Calculated properties

lutetium fluoride (LuF3) (space group P-3m1), -3.6% axial strain in the [0001] direction | SevenNet-0 (machine-learned potential) | lowest optical phonon at the zone centre (negative if imaginary): 72.92 cm⁻¹
RuNi (space group R-3m) | LDA | volume: 11.8 Å³/atom
cubic lithium sulfide | PBEsol | calculated smallest direct gap: 4.212 eV
ScInSi2O7 (space group C2), at 12 GPa | PBEsol | longest distance from Sc to its first shell of neighbours: 2.103 Å | change in volume: -6.600 %